Computed values

Compound  Space group  Theory  Remark  E_mix (ref. RhPt3 and RhIr3, both I4/mmm) [meV atom⁻¹]
Rh-Ir-Pt compound RhIrPt2  F222  DFT-LDA  doubtful: it includes the strain energy of another functional's geometry  30.78